First-principles data

## monoclinic Ti3W3C5 (Cm), under biaxial strain of +1.6% in the (001) plane
PBEsol results
calculated VBM–CBM gap: 0.00 eV